DFT results

| compound | symmetry | system | theory | remark | substitution energy E_sub [eV] |
|---|---|---|---|---|---|
| Ti3S4Se2 | P3m1 | arsenic replacing selenium (As_Se) (site 2 of 2), 1/8 substitution | SevenNet-0 (machine-learned potential) | doubtful: it includes the strain energy of another functional's geometry | 1.4 |
| Pt3Al | I4/mcm | Si substituting for Al, 1 in 8 | rMS-RPBEl | doubtful: it includes the strain energy of another functional's geometry | 1.1 |
| BaCaPb | Pnma | tin replacing lead (Sn_Pb), 1/8 substitution | vdW-DF2 | doubtful: it includes the strain energy of another functional's geometry | -0.2 |
| TiAl3-type Pd3In | I4/mmm | Ir substituting for In, 1 in 8 | r2SCAN+SOC | - | 2.7 |
| La2Te5 | P21/m | selenium replacing tellurium (Se_Te) (site 5 of 5), 1/20 substitution | r2SCAN+D3(BJ) | - | 0.1 |
| TiV5Pd2 | P-4m2 | scandium replacing titanium (Sc_Ti), 1/4 substitution | DFT-PBEsol | - | 0.7 |
| Mg2Y | I41/amd | lutetium replacing yttrium (Lu_Y), 1/8 substitution | hybrid DFT (HSE06) | - | 0.1 |
| Mg3CdTe4 | P-4m2 | iodine replacing tellurium (I_Te) (next to 2 Cd and 2 Mg), 1/16 substitution | r2SCAN+D3(BJ) | - | 1.3 |
| Ba2Ag4SbAs3 | C222 | lead replacing arsenic (Pb_As) (5-fold site), 1/9 substitution | DFT (r2SCAN) | doubtful: it includes the strain energy of another functional's geometry | 1.2 |
| CuGa2AsSe2 | I-4m2 | chlorine replacing selenium (Cl_Se), 1/10 substitution | DFT (r2SCAN) | - | 0.9 |
| ScAlN2 | Pm | phosphorus replacing nitrogen (P_N) (site 3 of 6), 1/12 substitution | AM05 | doubtful: it includes the strain energy of another functional's geometry | 4.5 |
| Ag4Zn5 | I4/mmm | indium replacing zinc (In_Zn) (next to 4 Ag and 8 Zn), 1/15 substitution | hybrid DFT (HSE06) | - | 0.3 |
| Chevrel-phase Mo3Te4 | - | boron replacing tellurium (B_Te) (3-fold site), 1/16 substitution | PET-OMAD-S (machine-learned potential) | - | 3.1 |
| A15 Mo3Si | - | palladium replacing silicon (Pd_Si), 1/8 substitution | DFT-PBEsol | - | 1.4 |
| In2Ga4As5Sb | C2 | tellurium replacing arsenic (Te_As) (site 1 of 3), 1/10 substitution | hybrid DFT (HSE06) | doubtful: it includes the strain energy of another functional's geometry | 0.9 |
| Mo3Cr | Pm-3n | cobalt replacing chromium (Co_Cr), 1/8 substitution | DFT-PBEsol | - | -0.2 |
| SrZnBiF | P4/nmm | Se substituting for Bi, 1 in 8 | vdW-DF-cx | doubtful | -1.1 |
| BaSbGaS4 | P21/m | germanium replacing gallium (Ge_Ga), 1/4 substitution | DFT (r2SCAN) | doubtful: it includes the strain energy of another functional's geometry | 2.2 |
| TaWSi | Pnma | Mo substituting for Ta, 1 in 8 | DFT (LDA) | doubtful: it includes the strain energy of another functional's geometry | 0.7 |
| Al8C3N4 | R-3m | indium replacing aluminum (In_Al) (next to 1 N), 1/24 substitution | hybrid DFT (HSE06) | doubtful: it includes the strain energy of another functional's geometry | 3.0 |
| stannite Cu2CdSnSe4 | I-42m | scandium replacing tin (Sc_Sn), 1/4 substitution | DFT-PBEsol | - | -2.2 |
| PtPd2Al | I4/mcm | silver replacing platinum (Ag_Pt), 1/8 substitution | r2SCAN+rVV10 | - | 0.6 |
| FeCo4Ni3B4 | Amm2 | Mn substituting for Co (next to 4 B, 2 Co and 9 Ni), 1 in 12 | hybrid DFT (HSE06) | doubtful: it includes the strain energy of another functional's geometry | -0.2 |
| MnPdCu4 | F-43m | magnesium replacing manganese (Mg_Mn), 1/4 substitution | r2SCAN+rVV10 | - | -0.3 |